{"compound": "ordered Sr1.75Ca0.25P", "space_group": "R3m, #160", "method": "r2SCAN+rVV10", "formation energy per atom [eV atom⁻¹]": -1.01}
{"compound": "Mg3S2Se", "space_group": "Cc, #9", "method": "DFT (LDA)", "remark": "doubtful: it includes the strain energy of another functional's geometry", "formation energy per atom [eV atom⁻¹]": -1.41}
{"compound": "GaAl3N3P", "space_group": "Amm2, #38", "method": "DFT-HSE06", "formation energy per atom [eV atom⁻¹]": -0.83}
{"compound": "Ba6ZrO8", "space_group": "Fm-3m", "method": "SOGGA", "remark": "doubtful: it includes the strain energy of another functional's geometry", "formation energy per atom [eV atom⁻¹]": -2.80}